With harmonic transition-state theory on r2SCAN+rVV10//rev-vdW-DF2, we obtain for the reaction Cu(dmap)2* → Cu(dmap)* + dmap* on Al-terminated θ-CuAl2(001) precovered with 21.9 Cu per nm² (1.83 nm² cell, dmap: 1-dimethylamino-2-propoxide) (remark: the same calculation in rev-vdW-DF2 missed its lab check on clean surfaces' barriers; the surface itself rearranges; a bond is so stretched that an adsorbate may be little more than its pieces; the layer has a lower arrangement that the search missed; the saddle has no imaginary mode on a rigid slab; the layer rearranges into a lower form than its reference; the layer is metastable; may be too fast, as any rise to the separated fragments isn't counted) a log10 of the forward rate coefficient in s⁻¹ at 200 °C of 9.9, a log10 of the forward rate coefficient in s⁻¹ at 300 °C of 10.3 and a log10 of the forward rate coefficient in s⁻¹ at 400 °C of 10.6.
Calculations on an In atom (neighbours O at 2.04, 2.09, 2.11, 2.21 and 2.38 Å; nearest metal Zn at 3.13 Å; 2.57 Å from the defect) at interstitial H (charge +1; as a hydroxyl; nearest metals In at 2.6 Å, In at 2.7 Å, In at 2.7 Å, In at 3.0 Å and In at 3.1 Å) in a-InGaZnO (In:Ga:Zn = 4:1:1) with r2SCAN ΔSCF (remark: not checked against measurements; a learned potential made the glass; without the cell's charged background, about 0.2 eV higher per unit of positive charge) yield an In 3d binding energy relative to the average for indium in the defect-free film of 0.35 eV.
With r2SCAN on r2SCAN+rVV10 geometries, we obtain for an F atom (bonded to Si of the surface; F-surface Si 1.59 Å) of reacted ClF3 (split into Cl (on Si) and 3 × F (on Si)) on Si<sub>0.5</sub>Ge<sub>0.5</sub>(100) with OH and H coadsorbed at the Si and Ge sites, respectively, of every dimer, on alternate sides of the row (adsorbate coverage of 0.82 per nm²) (remark: one random arrangement of the alloy; other products may be lower) an initial-state Bader charge of F (no core hole) of -0.85 e, a Bader charge on F in the core-hole state, including the charge of the hole of -0.04 e and an increase in the adsorbate's Bader electron population with the core hole (an overestimate of the charge transfer) of 0.15.
Calculations on atomically adsorbed hydrogen on SiCl-covered NbSi<sub>2</sub>(10-12) (Si-terminated, initial SiCl coverage 3.9/nm²) (1.53 nm² of surface per periodic cell) with RPBE//rev-vdW-DF2 (remark: the same calculation in rev-vdW-DF2 missed its lab check on clean surfaces) yield a H<sub>2</sub>(g)-referenced formation energy of 0.04 eV and an E<sub>ads</sub> − E<sub>ads</sub>(clean surface), positive if weaker of 0.36 eV.
Calculations on hexagonal WSe<sub>2</sub> (2H, P63/mmc) with 12.5% Ti occupancy of the W site (2.0×10²¹ Ti atoms/cm³) (layered bulk, ordered array of neutral dopants, undoped r2SCAN+rVV10 cell) with r2SCAN+rVV10 (remark: not checked against measurements) yield an average relative lattice constant change expected on relaxing the supercell of 0.157 %, a c-axis lattice strain upon cell relaxation of -1.060 %, an eigenstrain perpendicular to the c axis of 0.766 %, a dopant-induced linear strain normalized to dopant density of 0.78 Å³ and a calculated strain-induced band-gap shift (dopant lattice strain only) of -0.058 eV.
With HSE06, we obtain for a Si atom (bonded to 1 H at 1.64 Å, 3 Si at 2.33 to 2.34 Å and 1 Ge at 2.56 Å; bonded to the added H; 0.4 Å into the Si0.5Ge0.5 from the interface) at interstitial H (charge -1; 0.5 Å into the Si from the interface) in a stack of commensurately grown Si<sub>0.5</sub>Ge<sub>0.5</sub> on the (001) surface of silicon (remark: one small model of the interface) a q_Si (IAO, ground state) of 0.09 e.
Calculations on 4H-SiC (P63mc) with Mn on 1.56% of the Si sites (7.6×10²⁰ cm⁻³) (periodic array of neutral dopants, site beside 4 C (quasi-cubic), at the undoped r2SCAN lattice, site symmetry 3m, no spin-orbit coupling) with HSE06 on r2SCAN geometries (remark: not checked against measurements; another form is close in energy, and other methods may prefer it) yield a M<sub>rms</sub>·V<sub>cell</sub> for dopant scattering of electrons (q = 1.18 Å⁻¹, states 0.00 eV from E<sub>c</sub>) of 28 eV Å³.
Calculations on a bilayer of GaSe-type Ga2SSe (S-Ga-Ga-Se from the bottom) on ZrS2 sliding from AbC AbbA to AbC BccB stacking (stacking written from the bottom layer up, anion sites capitalized, lattice mismatch fully accommodated by strain) with optB86b-vdW (remark: not checked against measurements) yield a lattice constant of 3.669 Å, a change in the electrostatic potential offset (upper vacuum plateau minus lower) of -11.6 mV and a switchable P_2D (half the absolute change in vertical dipole per area) of 0.051 pC/m.
Calculations on an O atom (bonded to 1 In, 1 Ga and 1 Zn; 3.99 Å from the defect) at an O vacancy holding one H (charge -1; as H on metal; the missing O was bonded to 2 In, 1 Ga and 1 Zn; nearest metals In at 1.8 Å, Zn at 1.9 Å, Ga at 2.3 Å, In at 2.6 Å and Zn at 3.0 Å) in amorphous InGaZnO4 with LAK on r2SCAN geometries (remark: such values missed their lab check; a learned potential made the glass; it may ionize in a larger cell; metals trap two of the electrons, and in HSE06 such forms are almost never as stable as charge +1) yield a ¹⁷O quadrupolar coupling constant C_Q of 4.00 MHz.
Calculations on an O atom (bonded to 1 Ga and 3 Zn; 3.65 Å from the defect) at an O vacancy (charge 0; the missing O was bonded to 4 Zn; nearest metals Zn at 1.6 Å, Zn at 1.7 Å, Zn at 1.9 Å, Zn at 2.4 Å and Zn at 3.1 Å) in a-Ga-Zn-O (cation ratio Ga:Zn = 1:5) with HSE06 on r2SCAN geometries (remark: such values missed their lab check; a learned potential made the glass) yield a ¹⁷O quadrupolar coupling constant C_Q of 2.86 MHz.
Calculations on the gas-phase protolysis RhCl2F + HF → RhClF2 + HCl with r2SCAN-D4//ωB97X-D3(BJ) (remark: the same calculation in ωB97M-V missed its lab check on transition metals' reaction enthalpies) yield a reaction enthalpy ΔH<sub>r</sub> (298 K) of 49.2 kJ/mol.
Calculations on the gas-phase protolysis Cu(acac)2 + (CH3)2NNH2 → Cu(CH3N(CH3)NH)(acac) + Hacac (Hacac: acetylacetone (enol), acac: acetylacetonate) with ωB97X-D3(BJ) yield a length of the new copper–nitrogen bond in the first reaction product of 1.90 Å, a Mayer bond order of the new Cu-N bond in the first product of 0.66, a Hirshfeld charge of Cu in the first product of 0.32 e, a length of the new hydrogen–oxygen bond in the second reaction product of 1.01 Å and a Mayer bond order (MBO) of the newly formed H–O bond in the second product of 0.86.
With r2SCAN+rVV10 on r2SCAN geometries, we obtain for an extra Sn atom in silicon-rich hydrogenated amorphous silicon nitride (SiN:H) with 13% H (charge 0, mean over cells) (remark: not checked against measurements; the glass is a bond-switching model; a lower path may be missing) a migration barrier over 10 Å from the lowest-energy site of 4.76 eV.
With binary-encounter-Bethe (BEB) theory on G0W0 levels//ωB97X-D3(BJ), we obtain for gaseous 4-ClC6H4NH2 (name: 4-chloroaniline) (remark: not checked against measurements) a total electron ionization cross section at 50 eV of 18.8 Å², a total electron ionization cross section at 70 eV of 19.8 Å², a total electron ionization cross section at 100 eV of 19.1 Å², a total electron ionization cross section at 200 eV of 15.1 Å², a total electron ionization cross section at 500 eV of 8.77 Å² and a total electron ionization cross section at 1000 eV of 5.30 Å².
With PBEsol on HSE06 geometries, we obtain for Al on Hf's site next to Ta on Hf's site in HfO2 (Pca21) (charge -1, spin 1/2, about C1 symmetry, nucleus: Hf with 7 O at 2.03 to 2.29 Å, 3.46 Å from the atom with the most spin) (remark: the electron may be partly the host's own) a net unpaired spin inside the atomic Voronoi polyhedron of 0.004 electrons.
With r2SCAN+rVV10, we obtain for a substrate-free ZrO<sub>2</sub> film 6 cation layers thick, cut parallel to the (110) plane of the tetragonal P42/nmc crystal (indices based on a 3.6 × 3.6 × 5.2 Å unit cell, Cl substituted for 1 O per 26 Å² on each face, 2 Cl per O removed) (remark: not checked against measurements; it may have no barrier to the lower form; only metastable) an energy relative to the most stable structure found for this film of 70 meV per cation.